Simulation summary

Task: estimate the DFT-r2SCAN result for LuPb3 in Pmmn, #59.
Answer: net magnetic moment μ 0.00 μB/atom

Task: estimate the DFT-r2SCAN result for HfMn6GaGe5 in P6mm, #183.
Answer: net magnetic moment μ 0.00 μB/atom

Q: What does DFT-PBE give for NbAlB in Cmcm, #63?
A: The net magnetic moment μ is 0.00 μB/atom.

Q: What does DFT-r2SCAN give for Y8Co2Zn7 in P2/m?
A: The net magnetic moment μ is 0.07 μB/atom.

Q: What does r2SCAN+U+rVV10 give for VF4 in I4_1md, #109?
A: The net magnetic moment μ is 0.20 μB/atom.

Task: estimate the DFT-r2SCAN result for FeNiPt2 in I4/mmm, #139.
Answer: net magnetic moment μ 1.24 μB/atom

Q: What does DFT-r2SCAN give for La5Mg in R32, #155?
A: The net magnetic moment μ is 0.00 μB/atom.

Q: What does DFT-r2SCAN give for EuAlH5 in Immm, #71?
A: The net magnetic moment μ is 1.00 μB/atom.

Task: estimate the r2SCAN+U result for KFeO2 in I-4, #82.
Answer: net magnetic moment μ 0.14 μB/atom

Q: What does r2SCAN+U give for CoFe2TcO6 in R32?
A: The net magnetic moment μ is 0.00 μB/atom.

Task: estimate the DFT-r2SCAN result for Sr2CrTiO6 in P4/mbm, #127.
Answer: net magnetic moment μ 0.00 μB/atom

Task: estimate the DFT-r2SCAN result for Ni8Zn in I4/mmm, #139.
Answer: net magnetic moment μ 0.52 μB/atom

Task: estimate the DFT-r2SCAN result for NaLi2AlF6 in I4_1/acd, #142.
Answer: net magnetic moment μ 0.00 μB/atom

Q: What does r2SCAN+rVV10 give for Gd2CBr2 in P-3m1, #164?
A: The net magnetic moment μ is 2.80 μB/atom.

Task: estimate the r2SCAN+rVV10 result for Y(BH4)Br2 in C2/c, #15.
Answer: net magnetic moment μ 0.00 μB/atom

Task: estimate the DFT-r2SCAN result for Ca3As4 in Pbam.
Answer: net magnetic moment μ 0.00 μB/atom

Q: What does DFT-r2SCAN give for TmOBr in P4/mmm (remark: 4f moments left out)?
A: The net magnetic moment μ is 0.00 μB/atom.

In the lab, CoFe2O4 (inverse spinel, Fd-3m) shows a saturation moment per atom of 0.529 μB (extrapolated to 0 K).
Task: estimate the r2SCAN+U result for CoFe2O4 in P4122.
Answer: net magnetic moment μ 0.43 μB/atom

Q: What does r2SCAN+rVV10 give for YScCl6 in R3, #146?
A: The net magnetic moment μ is 0.00 μB/atom.

Task: estimate the DFT-PBE result for kalsilite (KAlSiO4) in P6_3, #173.
Answer: net magnetic moment μ 0.00 μB/atom

Task: estimate the rev-vdW-DF2 result for BaPbO2 in Pmn2_1, #31.
Answer: net magnetic moment μ 0.00 μB/atom

Task: estimate the DFT-r2SCAN result for KTlF4 in I4_1/amd, #141.
Answer: net magnetic moment μ 0.00 μB/atom

Q: What does r2SCAN+rVV10 give for PbMnI4 in P2/m?
A: The net magnetic moment μ is 0.00 μB/atom.

Q: What does DFT-r2SCAN give for Sc2Rh5CuB2 in P4/mmm, #123?
A: The net magnetic moment μ is 0.00 μB/atom.